{"compound": "Ti3MoCo2", "space_group": "Fmm2, No. 42", "method": "r2SCAN", "density [g/cm³]": 6.975, "mean distance to the nearest neighbour [Å]": 2.500, "lattice constant a [Å]": 4.955, "lattice constant b [Å]": 8.536, "lattice constant c [Å]": 8.047, "mean distance from the Ti site to its 15 nearest neighbours [Å]": 2.896}
{"compound": "HfV2N", "space_group": "P4/nmm, No. 129", "method": "r2SCAN", "density [g/cm³]": 9.590, "mean distance to the nearest neighbour [Å]": 2.214, "lattice constant a [Å]": 3.173, "lattice constant c [Å]": 10.13, "mean distance from the V site to its first shell of neighbours [Å]": 2.563}
{"compound": "BaAg2Sn2", "space_group": "I4/mmm, No. 139", "method": "r2SCAN", "density [g/cm³]": 7.255, "mean distance to the nearest neighbour [Å]": 2.996, "lattice constant a [Å]": 4.844, "lattice constant c [Å]": 11.52, "mean distance from the Sn site to its 5 nearest neighbours [Å]": 2.830, "measured": "density 7.47 g/cm³ (ThCr2Si2 type, X-ray density, X-ray diffraction), a = 4.81, c = 11.35 Å (ThCr2Si2 type, X-ray diffraction)"}
{"compound": "Rb2LuInI6", "space_group": "Fm-3m", "method": "r2SCAN", "density [g/cm³]": 4.143, "mean distance to the nearest neighbour [Å]": 3.289, "lattice constant a [Å]": 12.51, "mean distance from Rb to its 12 nearest neighbours [Å]": 4.427}
{"compound": "Y2Ag4GaSi3", "space_group": "Amm2, No. 38", "method": "r2SCAN", "density [g/cm³]": 6.804, "mean distance to the nearest neighbour [Å]": 2.584, "lattice constant a [Å]": 5.859, "lattice constant b [Å]": 5.866, "lattice constant c [Å]": 10.84, "mean distance from Si to its 5 nearest neighbours [Å]": 2.529}
{"compound": "Cd4MgSe2Te3", "space_group": "Imm2, No. 44", "method": "HSE06", "density [g/cm³]": 5.206, "mean distance to the nearest neighbour [Å]": 2.743, "lattice constant a [Å]": 4.516, "lattice constant b [Å]": 4.517, "lattice constant c [Å]": 31.73, "mean distance from the Mg site to its 4 nearest neighbours [Å]": 2.785}
{"compound": "Cs2RuClBr5", "space_group": "I4mm, No. 107", "method": "PBEsol", "density [g/cm³]": 4.634, "mean distance to the nearest neighbour [Å]": 2.713, "lattice constant a [Å]": 7.373, "lattice constant c [Å]": 10.57, "mean distance from the Ru site to its 6 nearest neighbours [Å]": 2.452}
{"compound": "AgIrZn2", "space_group": "I-4m2, No. 119", "method": "r2SCAN", "density [g/cm³]": 12.27, "mean distance to the nearest neighbour [Å]": 2.659, "lattice constant a [Å]": 3.760, "lattice constant c [Å]": 8.247, "mean distance from the Ag site to its 12 nearest neighbours [Å]": 2.746}
{"compound": "InAlPSb", "space_group": "R3m, No. 160", "method": "r2SCAN", "density [g/cm³]": 4.476, "mean distance to the nearest neighbour [Å]": 2.564, "lattice constant a [Å]": 4.230, "lattice constant c [Å]": 21.16, "mean distance from the In site to its 4 nearest neighbours [Å]": 2.682}
{"compound": "In2Ga2PSb3", "space_group": "P3m1, No. 156", "method": "r2SCAN", "density [g/cm³]": 5.335, "mean distance to the nearest neighbour [Å]": 2.652, "lattice constant a [Å]": 4.360, "lattice constant c [Å]": 14.47, "mean distance from the P site to its 4 nearest neighbours [Å]": 2.585}
{"compound": "Sr2IrPdN2", "space_group": "Pmmm, No. 47", "method": "r2SCAN", "density [g/cm³]": 7.450, "mean distance to the nearest neighbour [Å]": 2.165, "lattice constant a [Å]": 3.741, "lattice constant b [Å]": 3.895, "lattice constant c [Å]": 7.678, "mean distance from the Pd site to its 2 nearest neighbours [Å]": 1.948}
{"compound": "Mn8BC3", "space_group": "P422, No. 89", "method": "r2SCAN", "density [g/cm³]": 8.017, "mean distance to the nearest neighbour [Å]": 2.072, "lattice constant a [Å]": 4.806, "lattice constant c [Å]": 4.362, "mean distance from B to its 10 nearest neighbours [Å]": 2.125, "mean distance from C to its 10 nearest neighbours [Å]": 2.100}
{"compound": "Nb", "space_group": "R-3m, No. 166", "method": "PBEsol", "density [g/cm³]": 8.804, "mean distance to the nearest neighbour [Å]": 2.776, "lattice constant a [Å]": 4.676, "lattice constant c [Å]": 2.776, "mean distance from the Nb site to its 8 nearest neighbours [Å]": 2.834, "measured": "Nb (bcc, Im-3m): density 8.58 g/cm³ (293 K, X-ray diffraction)"}
{"compound": "Ta4Rh4Ga2BiSb", "space_group": "I-4, No. 82", "method": "HSE06", "density [g/cm³]": 11.94, "mean distance to the nearest neighbour [Å]": 2.575, "lattice constant a [Å]": 6.074, "lattice constant c [Å]": 12.11, "mean distance from the Ta site to its 10 nearest neighbours [Å]": 2.872}
{"compound": "Ti2VAlC2", "space_group": "P6_3mc, No. 186", "method": "r2SCAN", "density [g/cm³]": 4.561, "mean distance to the nearest neighbour [Å]": 2.179, "lattice constant a [Å]": 3.015, "lattice constant c [Å]": 18.29, "mean distance from the V site to its 3 nearest neighbours [Å]": 2.011}
{"compound": "In3GaS4", "space_group": "Cmcm, No. 63", "method": "HSE06", "density [g/cm³]": 4.183, "mean distance to the nearest neighbour [Å]": 2.487, "lattice constant a [Å]": 12.09, "lattice constant b [Å]": 6.331, "lattice constant c [Å]": 11.25, "mean distance from the S site to its 2 nearest neighbours [Å]": 2.389}